r2SCAN meta-GGA gives monoclinic TlCu7O4 [C2/m] a mean distance from the Tl site to its 2 nearest neighbours of 2.688 Å.